Computed values

unsupported (100) thin film of I41/amd anatase TiO2 with a thickness of 8 metal-atom layers, cell: 2×1, cell area: 72 Å², HF uptake: 4 per face per cell | r²SCAN+rVV10 (remark: not checked against measurements) | mean bond length in cation plane 1 from each surface, averaged over both sides: 1.920 Å | mean bond length in cation plane 2 from each surface, averaged over both sides: 1.942 Å | mean bond length in cation plane 3 from each surface, averaged over both sides: 1.946 Å | mean bond length in cation plane 4 from each surface, averaged over both sides: 1.945 Å